Calculated properties

[B2GP-PLYP-D3(BJ)//ωB97X-D3(BJ)] cleavage of the AlO–I bond in gas-phase AlOI (remark: not checked against measurements): 0 K bond dissociation energy = 3.17 eV
[r2SCAN meta-GGA] In-Ga-Zn oxide (amorphous, 10:1:1 metal atomic ratio), In atom (bonded to 6 O; 2.66 Å from the defect) at an O vacancy holding two H (charge +2; as one H on metal and a hydroxyl; the missing O was bonded to 3 In; nearest metals In at 1.8 Å, In at 2.3 Å, In at 2.3 Å, In at 3.2 Å and In at 3.6 Å) (remark: such values missed their lab check, which had only other elements; a learned potential made the glass): ¹¹⁵In nuclear quadrupole coupling constant (C_Q) = 157 MHz, quadrupole asymmetry parameter η = 0.57
[ωB97X-D3(BJ)] gaseous WOCl4(OH2)⁺, doublet, cation of: aquatetrachlorooxotungsten: min. W-O distance (centre to ligand) = 1.654 angstrom, longest center-to-ligand W–O distance = 2.359 angstrom, min. W-Cl distance (centre to ligand) = 2.214 angstrom, longest center-to-ligand W–Cl distance = 2.412 angstrom, narrowest Cl–W–Cl angle = 63 deg, widest angle at tungsten between two W–Cl bonds = 153 deg
[ωB97M-V//ωB97X-D3(BJ)] gaseous BEt2Cl, name: chlorodiethylborane (remark: not checked against measurements; the ion is at best metastable): AEA = -0.42 eV, negative-ion vertical detachment energy = 0.44 eV
[scalar-relativistic PBE0] Rb–Cs pair (neutral atoms, isolated), head-on approach along the lowest potential curve found, at the stated c.m. energy (remark: not checked against measurements): r_min at 1000 eV = 0.702 angstrom, r_min at 3000 eV = 0.4935 angstrom
[RPBE//rev-vdW-DF2] SiBr3I(a) → SiBr2I(a) + Br(a) on the Si-terminated (111) face of TiSi2, Strukturbericht C54: saddle-point energy with respect to the gaseous reactant = 0.84 eV
[ωB97M-V//PBE0-D3(BJ)] gas-phase reaction [Hf(NEtMe)4]2 → 2 Hf(NEtMe)4 (remark: not checked against measurements): enthalpy change of dissociation at 298 K = 65.0 kJ mol⁻¹, G(products) − G(reactants) at 298 K and 1 bar = -23 kJ mol⁻¹, G(products) − G(reactants) at 500 K and 1 bar = -78 kJ mol⁻¹, G(products) − G(reactants) at 700 K and 1 bar = -131 kJ mol⁻¹
[r2SCAN+rVV10//rev-vdW-DF2] surface reaction CH3N* → CH3* + N* on the Si-terminated PtSi(011) surface (axes b < a < c) (remark: the same calculation in rev-vdW-DF2 missed its lab check; the surface itself rearranges): ETS − EIS, with the adsorbed reactant as initial state = 2.44 eV
[r2SCAN meta-GGA] F interstitial defect in amorphous InGaZnO4, cooling rate = 3 K/ps, fluoride-type F with nearest neighbors Ga and In at 1.94 and 2.17 Å, defect in the -1 state (remark: a learned potential made the glass): harmonic frequency of the defect's highest localized mode with the host clamped = 384 cm^-1, net charge on that F (Bader partitioning) = -0.79 e
[scalar-relativistic LDA] an isolated pair of neutral Si and La atoms, lowest electronic state found, head-on collision, by centre-of-mass energy (remark: not checked against measurements): r_min at 1 eV = 1.829 angstrom, r_min at 3 eV = 1.755 angstrom, r_min at 10 eV = 1.597 angstrom, r_min at 30 eV = 1.385 angstrom, r_min at 100 eV = 1.097 angstrom, r_min at 300 eV = 0.805 angstrom
[HSE06 hybrid DFT] polar orthorhombic (Pca21) ZrO2 with Sc on 12.5% of the cation sites and F on 6.25% of the anion sites, stress-free, one quasi-random Zr28Sc4O60F4 cell, single domain, axis 1 the long one and 3 along the polarization as counted from fluorite (remark: not checked against measurements): stiffness coefficient C44 = 84 GPa, stiffness coefficient C55 = 78 GPa, stiffness coefficient C66 = 112 GPa
[HISS] GaN, Ga-site vacancy (V_Ga), μ_tot(q = -1) = 2 μB, μ_tot(q = -2) = 1 μB (remark: this method missed its lab check): E(-2/-1) - E_VBM = 2.26 eV, E_CBM - E(-2/-1) = 1.80 eV
[r2SCAN meta-GGA] Al3Sc (Pm-3m), P trapped at a vacancy of Sc, P next to 8 Al and 1 Sc (remark: not checked against measurements): interstitial P–vacancy binding energy without zero-point correction (positive = attractive) = 1.34 eV, interstitial P–vacancy binding energy including zero-point energy (positive = attractive) = 1.35 eV
[r2SCAN+SOC + Boltzmann transport with a constant relaxation time] NbCoSi (Pnma), r2SCAN structure, axes b < a < c (remark: the same calculation in r2SCAN missed its lab check on Hall coefficients for a constant mean free path; the mean Hall coefficient's sign depends on the scattering that is assumed): low-field Hall coefficient R0 for H ∥ a at T = 295 K = -21.1 ×10⁻¹⁰ m³/C, ordinary Hall coefficient R0 at 295 K in a weak field parallel to b (negative for electron-like carriers) = 1.71 ×10⁻¹⁰ m³/C, ordinary weak-field Hall coefficient at 295 K with the field along the c axis (negative for electron-like carriers) = -2.09 ×10⁻¹⁰ m³/C, directionally averaged low-field Hall coefficient R0 at T = 295 K = -7.16 ×10⁻¹⁰ m³/C
[HISS] hydrogen interstitial defect in a-In-Ga-O, In/Ga = 1/5, electron chemical potential at the CBM, ½H2 as the reservoir (remark: a learned potential made the glass; not checked against measurements): σ(E_f) over sites, q = +1 = 0.31 eV, site-to-site spread (1σ) in the formation energy of the -1 state with only the hydride counted for the -1 state = 0.31 eV
[rev-vdW-DF2] surface reaction CH3CH2CH2C_ads → CH2CH2CH2C_ads + H_ads on single-crystal Ir(111) (remark: this method missed its lab check): ETS − EIS, with the adsorbed reactant as initial state = 0.68 eV
[DD-RSH-CAM] baddeleyite-type HfO2, Mn interstitial defect (Mn_i) (remark: a lower state may be missing; this method missed its lab check on levels): photoluminescence linewidth at room temperature for recombination of a conduction-band electron with the defect in charge state +3 = 0.71 eV
[r2SCAN meta-GGA] polar orthorhombic (Pca21) ZrO2 with Ca on 3.12% of the cation sites and compensating vacancies on 1.56% of the O sites, (001) thin film under -1% biaxial strain, one quasirandom Zr31CaO63 supercell (remark: not checked against measurements): lattice constant a = 5.235 angstrom, cell length b = 5.025 angstrom, c = 5.149 angstrom
[r2SCAN meta-GGA] HfAl (#63), Al–vacancy pair on the Hf sublattice (remark: not checked against measurements; its lowest form is Al vacancy plus 2 × Al on Hf's site; a lower path may exist): migration volume along a = 7.1 Å3, Vineyard attempt frequency along a = 1.5 THz, magnitude of the imaginary frequency at the saddle point for migration along a = 1.6 THz
[HSE06 + Boltzmann transport with a constant relaxation time] ZrNi2Si2 (#139), relaxed using the r2SCAN functional (remark: the same calculation in r2SCAN missed its lab check on Hall coefficients for a constant mean free path): low-field Hall coefficient R0 for H ∥ a at T = 295 K = 1.51 ×10⁻¹⁰ m³/C, ordinary weak-field Hall coefficient at 295 K with the field along the c axis (negative for electron-like carriers) = 0.408 ×10⁻¹⁰ m³/C, directionally averaged low-field Hall coefficient R0 at T = 295 K = 1.14 ×10⁻¹⁰ m³/C
[HISS] alpha-quartz SiO2 (P3221), P on O's site, net spin 2 μB at charge +1 and 1 μB at charge 0 (remark: the spin is unsure; such values missed their lab check): photoluminescence linewidth at 0 K for recombination of a conduction-band electron with the defect in charge state +1 = 0.64 eV, emission FWHM at 0 K for hole capture in charge state 0 = 0.62 eV
[r2SCAN-D4//ωB97X-D3(BJ)] cleavage of the TiClBr2–Cl bond in gas-phase TiCl2Br2 (remark: not checked against measurements): 0 K bond dissociation energy = 4.16 eV
[PBE0-D3(BJ)//ωB97X-D3(BJ)] gas-phase dissociation Hacac → CH3CCHC(O)CH3 + OH, parent molecule: acetylacetone (enol) (remark: not checked against measurements): 0 K bond dissociation energy = 5.11 eV
[transition-state theory with Eckart tunneling on PW6B95-D3(BJ)//ωB97X-D3(BJ)] SiF4 + SiH4 → SiH3SiF3 + HF (silylation, gas phase) (remark: not checked against measurements): log10(k∞/cm³ molecule⁻¹ s⁻¹) at 100 °C = -52.1, log10(k∞/cm³ molecule⁻¹ s⁻¹) at 200 °C = -43.7, log10(k∞/cm³ molecule⁻¹ s⁻¹) at 300 °C = -38.1, log10(k∞/cm³ molecule⁻¹ s⁻¹) at 400 °C = -34.2
[LDA on r2SCAN+rVV10 geometries] hexagonal wurtzite Al0.67Sc0.33N(0001) slab between the Hf-terminated (111) surfaces of two HfN electrodes shorted together, 8 cation layers thick, ordered alloy with minority cations in zigzag chains, rock-salt HfN strained to match the film, abrupt interfaces, single domain (remark: not checked against measurements; a band edge is near the Fermi level in r2SCAN+rVV10, so carriers may spill into the film): normal component of the electric field within the film (negative if directed against the polarisation) = -2.3 MV/cm
[PBEsol on r2SCAN geometries] an extra La atom in amorphous Al2O3, charge +3, mean over cells (remark: not checked against measurements; a learned potential made the glass; a lower path may be missing): migration energy barrier to a distance of 10 Å, referenced to the lowest site = 4.84 eV
[RPBE + transition-state theory with a kT/h prefactor] a Si dangling bond (backed by two Si and one O) near the interface of HfO2/SiO2 on Si(001), 0.6 Å into the Si from interface 1, the upper (001) face of Si against SiO2, total charge 0, reaction: Si-H + H2O → Si-OH + H2 (remark: one path at one site in one model; not checked against measurements): log10 kf (kf in s⁻¹, ZPE-corrected) at 125 °C = -26.3, log10 kf (kf in s⁻¹, ZPE-corrected) at 400 °C = -10.0
[transition-state theory on rev-vdW-DF2//r2SCAN+rVV10] Ru(0001) (clean surface), TaCl5 adsorbed on a full inhibitor layer of aniline (bound by aniline → C6H6N* + ½ H2; 1.9 per nm²), less one molecule per cell,, 1.57 nm² surface unit cell, gas-phase pressure of 10 Pa (remark: not checked against measurements; with estimated vibrations): log10 θ_mol,eq (fractional, non-reactive) at 400 °C = 0.0
[PBE0-D3(BJ)//ωB97X-D3(BJ)] gas-phase dissociative ionization e⁻ + Nb(vinyl)Cl4 → NbCl4 + C2H3⁺ + 2 e⁻ (remark: not checked against measurements): Eth (thermochemical, 0 K) = 10.67 eV
[HSE06+D3(BJ)//r2SCAN+rVV10] adsorbed iridium cluster of 4 atoms on clean MgO(100), adsorbed without reacting with the surface (remark: the same calculation in r2SCAN+rVV10 missed its lab check; the flat form isn't level): energy of the heaped or upright form less the flat-lying form = -0.77 eV
[DFT-LDA] hafnium-alloyed rutile TiO2 containing 1 Hf in place of Ti per 8 formula units, stress-free, space group C2/m, the ideal rutile cell's axes a ≤ b (remark: the same calculation in r2SCAN+rVV10 missed its lab check; undoped rutile TiO2 comes out much too soft): frequency of the soft mode polarized along a = 49 cm^-1, soft TO mode frequency for E ∥ b = 49 cm^-1, soft-mode wavenumber along c = 84 cm^-1, soft-mode dielectric strength normalised to the sum over all polar phonons (E ∥ a) = 0.35, soft-mode fraction of the ionic dielectric constant along b = 0.35, ratio of the soft-mode dielectric strength to the ionic permittivity along c = 0.46
[PBEsol on r2SCAN geometries] interstitial Cu in a-SiCN:H with 21 at.% H, charge state 0, averaged over cells (remark: not checked against measurements; the glass is a bond-switching model; charge or spin leaves the guest in some cells; the guest binds to a flaw of the glass in some cells; may be too low, as a lower state was found): migration energy barrier to a distance of 10 Å, referenced to the lowest site = 1.79 eV